Computed values

crystal	case	theory	remark	result
hexagonal La$_{2}$O$_{3}$ with a bare (0001) surface	surface O atom (bonded to La, and to C of the adsorbate; 1.8 Å above the adsorbate-free surface's top heavy atom) beside intact adsorbed Mo(CO)6, adsorbed at a surface density of 0.83 × 10¹⁴ per cm²	r2SCAN ΔSCF on r2SCAN+rVV10 geometries	its lab check passed, but had no case like this; the substrate's O line converged slowly; a bond of the surface opens; a little less sure, as it converged slowly	O 1s BE shift from the substrate signal 2.21 eV; core-hole screening contribution to the O 1s BE shift relative to the substrate signal 0.96 eV
H interstitial in amorphous In-Sn-O (In:Sn = 5:1)	charge state +1, H forms a hydroxyl on an O with one Sn (2.08 Å) and two In neighbours (2.21, 2.43 Å), nearest other O 1.95 Å from H	r2SCAN meta-GGA	a learned potential made the glass; this method's wavenumbers just missed their lab check	ν_O-H (harmonic) 3572 cm^-1; oxygen–hydrogen bond length 0.974 Å; Bader atomic charge of H 0.60 e